DFT results

the gas-phase ligand exchange SnH(CH3)3 + BH3 → SnH2(CH3)2 + BH2CH3 by ωB97X-D3(BJ) => r(Sn–H) for the bond formed in the first product 1.71 Å, Mayer bond order between the newly bonded Sn and H atoms in the first product 0.94, Sn Hirshfeld charge (first product) 0.43 e, length of the newly formed B–C bond in the second product 1.56 Å, Mayer bond order of the second product's new boron–carbon bond 1.16, net charge on B in the second product from Hirshfeld population analysis 0.18 e